{"compound": "ScPt2Si2", "space_group": "P4/nmm", "system": "Ni substituting for Si (4-fold site), 1 in 16", "method": "N12", "remark": "doubtful: it includes the strain energy of another functional's geometry", "substitutional energy [eV]": 0.66}
{"compound": "V15Ru", "space_group": "#221", "system": "Va_{V}^0 defect (site 4 of 4), Ru-rich environment, 32 atoms per supercell", "method": "r²SCAN+SOC", "ΔE_f [eV]": 2.73}
{"compound": "HfZrGe2As2", "space_group": "#99", "system": "Si_{As} defect (5-fold site), substituted fraction x = 1/8", "method": "r²SCAN+rVV10+SOC", "substitutional energy [eV]": 1.58}
{"compound": "SiAsS", "space_group": "#2", "system": "atomically thin sheet, N = 4 layers", "method": "HSE06+D3", "remark": "doubtful: the cell may not be fully relaxed", "theoretical min. direct gap [eV]": 2.659, "direction-averaged hole mass m_h (harmonic mean) [m_0]": 1.524}